Computed values

ZnBeSeTe (P3m1), (0001) plane strained biaxially by -0.5% by HSE06+D3(BJ) → calculated bandgap 2.44 eV